Simulation summary

Task: estimate the r2SCAN+rVV10 result for Mo(110) + 10.7 H/nm² (adsorbed on the bare surface) (surface area of 0.84 nm² per cell).
Answer: number of broken back bonds in the cell 0.0

Q: What does GGA-PBEsol give for Si on Rh's site paired with one Rh vacancy in RhSi (P213) (remark: the same calculation in r2SCAN missed its lab check on diffusion in compounds)?
A: The effective formation energy (stoichiometric crystal at 300 °C) is 5.18 eV.

Q: What does r²SCAN give for H at an interstitial site neighboring a vacancy on the In sublattice (H_i–V_In) in c-indium(III) oxide (net charge -2, at the In lattice position having 6 O atoms 2.13 to 2.23 Å away) (remark: such values missed their lab check, which had only other elements)?
A: The initial-state In 3d binding-energy shift from the perfect crystal (one atom 3.8 Å from the defect's centre, the higher in value of 2 sorts there) is -0.95 eV.

Q: What does r²SCAN give for F on O's site in amorphous InGaZnO4 (at an O site originally bonded to Zn at 1.96 Å, In at 2.03 Å, In at 2.08 Å, Fermi level at the conduction band minimum, against ½F2 and ½O2) (remark: a learned potential made the glass; not checked against measurements; one site in one model; the ion has left its site, so it's more like an interstitial near a neutral vacancy; includes a lasting rearrangement of the glass)?
A: The formation energy (charge -1) is -0.43 eV.

Q: What does rev-vdW-DF2 give for the reaction Ir(EtCp)(chd)* → Ir(EtCp)* + chd* on Ir(211) precovered with 1.6 (EtCp) per nm² (1.82 nm² cell, chd: 1,3-cyclohexadiene) (remark: this method missed its lab check on clean surfaces' barriers)?
A: The activation barrier from the adsorbed reactant is 0.73 eV and the energy of the transition state relative to the gas-phase reactant is -2.28 eV.

Task: estimate the transition-state theory on optB88-vdW//r2SCAN+rVV10 result for tricarbonyl(trimethylenemethane)ruthenium adsorbed on a full inhibitor layer of benzenethiol (bound by PhSH → C6H5S* + ½ H2; 2.8 per nm²) on clean (100)-oriented TiN surface (supercell area 1.78 nm², p_gas = 10 Pa) (remark: not checked against measurements; its electronic state is in doubt; with estimated vibrations).
Answer: log10 of the equilibrium fractional coverage by the intact molecule, ignoring reactions (250 °C) -8.1

Task: estimate the GGA-PBEsol result for the polar o-phase of ZrO2 (Pca2₁) (monodomain (001) film at a biaxial strain of -3%, Voigt axes set with 1 on the long axis and 3 on the polarization vector counted from the fluorite structure) (remark: not checked against measurements).
Answer: elastic constant C11 460 GPa, elastic constant C22 377 GPa, elastic constant C33 407 GPa, elastic constant C23 158 GPa, elastic constant C13 148 GPa and elastic constant C12 218 GPa

Q: What does r2SCAN+rVV10 give for lanthanum- and yttrium-doped Pca2_1 HfO2 with the two dopants on 6.25% and 6.25% of the cation sites respectively and 3.12% of the O sites vacant for charge compensation (cell and ions relaxed to zero stress, single Hf28La2Y2O62 SQS cell)?
A: The volume per cation site is 34.17 Å³ and the mean polar displacement of the anions from their fluorite sites is 0.228 Å.

Q: What does r2SCAN+rVV10 give for wurtzite-structure GaN containing 12.5 at.% magnesium and 12.5 at.% titanium relative to total cations (cell and ions relaxed to zero stress, single Ga36Mg6Ti6N48 SQS cell) (remark: not checked against measurements)?
A: The lattice constant a is 3.218 Å and the lattice constant c is 5.171 Å.

Task: estimate the HSE06 on r2SCAN+rVV10 geometries result for wurtzite GaN with Zn on 33.3% of the cation sites and Ta on 16.7% of the cation sites (stress-free, one quasi-random Ga24Zn16Ta8N48 cell, lowest unconstrained path found for polarization reversal in 48 formula units).
Answer: calculated band gap (at the transition state) 2.51 eV

Task: estimate the PBEsol on HSE06 geometries result for Co at an interstitial site (Co_i) in 4H-silicon carbide (#186) (4H polytype, charge 0, spin 1/2, about Cs symmetry, nucleus: C with 4 Si at 1.84 to 1.97 Å and 1 Co at 2.03 Å, 2.03 Å from the atom with the most spin) (remark: this charge is never the stable one).
Answer: isotropic ¹³C hyperfine coupling a 2.26 MHz, axial ¹³C hyperfine coupling b (A∥ = a + 2b) -2.13 MHz and net spin on the atom (in its Voronoi cell) 0.029 electrons

Task: estimate the ωB97M-V//ωB97X-D3(BJ) result for the gas-phase dissociation ZrCp → Zr + Cp (remark: not checked against measurements; a ground state's spin is unsure; an atom's spin-orbit lowering may be too small).
Answer: bond dissociation energy at 0 K 3.98 eV

Q: What does one-shot HSE06 on r2SCAN+rVV10 orbitals and geometries give for an unsupported (011) nanosheet comprising 4 cationic layers of orthorhombic Pca21-HfO2 (P_s along c, 1 × (OH⁻ on the + face, H⁺ on the − face) adsorbed per cell of area 37 Å²) (remark: not checked against measurements; sensitive to the arrangement of H)?
A: The change in ionisation energy from the bare film (from the bulk band edge, mean of both faces) is 0.14 eV.

Task: estimate the HSE result for interstitial H in amorphous Ga-Zn oxide (Ga:Zn = 2:1) (mean over 3 sites with 2 Ga around the site) (remark: a learned potential made the glass; probably too shallow; leaves out levels buried in the valence band).
Answer: filled Kohn-Sham level of H relative to the conduction band minimum (charge -1) -2.83 eV

Q: What does ωB97M-V//ωB97X-D3(BJ) give for the gas-phase dissociation GeHFCl → GeHF + Cl (remark: not checked against measurements)?
A: The bond dissociation energy at 0 K is 2.51 eV.

Q: What does GGA-PBEsol give for WSi2 (C11b), (1 0 11)[010] symmetric tilt grain boundary (remark: not checked against measurements)?
A: The work of separation is 3.78 J/m².

Q: What does HSE06 on r2SCAN+rVV10 geometries give for Sc/F co-substituted tetragonal HfO2 of space group P42/nmc, with Sc on 12.5% of cation sites and F on 6.25% of anion sites (cell and ions relaxed to zero stress, single Hf28Sc4O60F4 SQS cell) (remark: not checked against measurements; the tetragonal cell is distorted, and is tetragonal only on average)?
A: The highest filled level relative to the polar Pca21 phase's (aligned at the anions) is -0.02 eV and the lowest empty level relative to the polar Pca21 phase's (aligned at the anions) is 0.01 eV.

Q: What does r2SCAN+rVV10 give for the reaction B-N + H2 → B-H + H-N of one molecule with one B-N bond in Si28B24N54C8H10 model of amorphous SiBCN with 8 at.% hydrogen (mean of representative bonds, n = 3) (remark: this method missed its lab check on reaction energies; the glass is a bond-switching model; this glass's gap and easiest reactions may be those of defects; at some sites the attacked bond doesn't fully break)?
A: The reaction energy (from the free gas and the empty glass, negative if favourable) is 0.20 eV.

Task: estimate the r²SCAN result for a symmetric [1-10] tilt grain boundary on the (112) plane of C11b MoSi2 containing S in place of Mo (number of solute atoms per unit GB area = 4.89 nm⁻²).
Answer: shortest S-Si distance 2.38 Å, shortest S-Mo distance 2.68 Å, Bader charge of the S solute -0.98 e and expansion normal to the boundary, relative to the clean one 0.44 Å

Task: estimate the PBE0-D3(BJ)/SMD//B3LYP-D4 result for the cleavage of the Si–Si bond in the Si cluster model SiH(SiH3)2-SiH3 by HCl in water (1 M pre-complexed etchant, +3 explicit H2O, direct reaction, no adduct formed) (remark: this method missed its lab check; the change with temperature is unreliable).
Answer: log10 of the Eyring rate per bond in s⁻¹ (80 °C, 1 mol/L of preassociated etchant) -9.3

Q: What does PBE0-D3(BJ)//ωB97X-D3(BJ) give for the vapor-phase conversion of SiH2I2 and Zn(C2H5)2 into SiHI2CH2CH3 and ZnH(C2H5) by exchange of ligands (remark: not checked against measurements)?
A: The activation enthalpy at 298 K (from separated reactants, singlet path) is 97.4 kJ/mol.

Task: estimate the r²SCAN result for polar orthorhombic ZrO2 (space group 29) with a cation-site Ti fraction of 6.25% ((111) film with ε_xx = ε_yy = -1% in the film plane, one Zr30Ti2O64 SQS supercell, homogeneous reversal via space group Pbcm, O atoms traversing the cation planes) (remark: the same calculation in r2SCAN+rVV10 missed its lab check; real films switch at far lower fields).
Answer: intrinsic coercive field from the path's steepest slope (forward) 13.3 MV/cm and intrinsic coercive field from the path's steepest slope (backward) 13.3 MV/cm

Task: estimate the r²SCAN result for Si substituting for Sc at the coincidence interface of Al3Sc(111) with O-terminated α-quartz SiO2(0001) (one solute atom per 0.87 nm², matched at 3:4 surface cells, rotated by 30°, SiO2 strained by 1.7% and 1.7%) (remark: not checked against measurements; an idealized interface, with no sites tried inside the SiO2; the partner has distorted; a lower structure may exist; the solute relaxes over 1 Å off that site).
Answer: segregation energy from a substitutional site in bulk Al3Sc (negative if bound) (most stable site) -2.01 eV

Task: estimate the r2SCAN ΔSCF on r2SCAN+rVV10 geometries result for a surface Si atom (bonded to 3 N, and to C of the adsorbate; 0.3 Å below the adsorbate-free surface's top heavy atom) beside reacted acetylacetone (enol) (split into C5H7O2 (on N and Si) and H (on N)) on clean β-Si3N4(0001) slab (surface coverage 0.67 nm⁻²) (remark: its lab check passed, but had no case like this; the surface is metastable, as it has a lower form; other products may be lower).
Answer: core-level Si 2p3/2 binding energy (from the vacuum level of the adsorbate-free surface, calibrated to one measured line) 106.98 eV, core-level Si 2p3/2 binding-energy shift (relative to the substrate's own line) 0.17 eV, initial-state part of the Si 2p3/2 shift (relative to the substrate's own line) 0.21 eV and final-state (screening) part of the Si 2p3/2 shift (relative to the substrate's own line) -0.04 eV

Q: What does RPBE give for an O atom in an interstitial site of the asymmetric 70° (10 -6 -4 1)/(8 -6 -2 -9) GB in hcp Ru (site ranked 3 of 137 by stability with a machine-learned interatomic potential (1 = most stable), 0.99 solute atoms/nm²) (remark: not checked against measurements)?
A: The segregation energy from its most stable site in bulk Ru (negative if bound) is -2.29 eV.

Task: estimate the optB88-vdW//rev-vdW-DF2 result for the reaction CH2NH* → CH2* + NH* on Co(0001) (remark: the same calculation in rev-vdW-DF2 missed its lab check).
Answer: activation barrier from the adsorbed reactant 0.85 eV and energy of the transition state relative to the gas-phase reactant -0.56 eV

Q: What does r²SCAN give for a Si dangling bond backed by three C near the nitrided SiO2/4H-SiC interface on the polar faces (0.7 Å into the 4H-SiC from interface 1, the Si face, (0001), of 4H-SiC against nitrided SiO2, total charge 0, reaction: Si• + HF → Si-F + H) (remark: one path at one site in one model; not checked against measurements)?
A: The energy of the transition state relative to the neutral dangling bond alone and HF in the gas is 0.91 eV and the reaction energy from separated reactants to separated products is -0.58 eV.

Q: What does HSE06 on r2SCAN geometries give for an O atom (bonded to 2 In and 1 Ga; to 3 In and 1 Ga without the defect; 3.63 Å from the defect) at an O vacancy holding one H (charge +1; as H on metal; the missing O was bonded to 2 In and 1 Ga; nearest metals Ga at 1.9 Å, In at 2.2 Å, In at 2.4 Å, Ga at 3.0 Å and Ga at 3.4 Å) in a-In-Ga-O (cation ratio In:Ga = 1:2) (remark: such values missed their lab check; a learned potential made the glass)?
A: The quadrupole coupling C_Q of ¹⁷O is 5.45 MHz.

Q: What does r²SCAN give for an O atom (bonded to 3 Ga; 2.30 Å from the defect) at an O vacancy holding one H (charge -1; as H on metal; the missing O was bonded to 1 In and 2 Ga; nearest metals Ga at 1.5 Å, In at 1.6 Å, Ga at 2.3 Å, Ga at 3.3 Å and Zn at 3.6 Å) in amorphous 1:4:1 indium-gallium-zinc oxide (remark: not checked against measurements; a learned potential made the glass; metals trap two of the electrons, and in HSE06 such forms are almost never as stable as charge +1; without the cell's charged background, about 0.2 eV higher per unit of positive charge; with the core hole its sign may differ)?
A: The initial-state O 1s binding-energy shift (relative to its element's mean in the defect-free film) is 0.66 eV and the initial-state O 1s binding-energy shift (relative to the same atom without the defect) is -0.29 eV.

Q: What does r²SCAN give for the N_O defect in a-In-Zn-O (In/Zn = 2/1) (site: O, original bond lengths: O–Zn 1.94 and 2.03 Å, O–In 2.19 and 2.20 Å) (remark: a learned potential made the glass; not checked against measurements, and a related check on crystals missed; a single hole may be bound too weakly; one site in one model; in a larger cell the conduction band may take its electrons)?
A: The transition level below conduction band (0/-1) is 0.20 eV and the transition level above valence band (0/-1) is 0.64 eV.

Task: estimate the scalar-relativistic Hartree-Fock result for a free pair of neutral iron and rhodium atoms (lowest-lying state found, measured from the free-atom dissociation limit) (remark: not checked against measurements).
Answer: interaction energy (0.25 Å apart) 11838.2 eV, interaction energy (0.3 Å apart) 7587.3 eV, interaction energy (0.35 Å apart) 5094.3 eV, interaction energy (0.4 Å apart) 3541.5 eV, interaction energy (0.45 Å apart) 2529.9 eV and interaction energy (0.5 Å apart) 1858.9 eV

Q: What does r2SCAN+rVV10 give for a C atom (bonded to O and Co; one of 3 alike) of intact adsorbed dicobalt hexacarbonyl tert-butylacetylene on RuAl(110) (clean surface) (surface coverage 1.00 nm⁻²) (remark: at best metastable, as a reacted form is lower)?
A: The bond length C-O is 1.14 Å, the bond length C-Co is 1.78 Å and the height above the adsorbate-free surface's top heavy atom is 3.4 Å.